Computed values

Compound, Symmetry, Functional, Remark, Excess enthalpy over a mechanical mixture of P4/mmm LaAg2AlIn and P4/mmm LaAg2CdIn [meV/atom]
La2Ag4AlCdIn2, P4mm, r²SCAN, doubtful: the cell and its end members may not have kept one structure, 2.038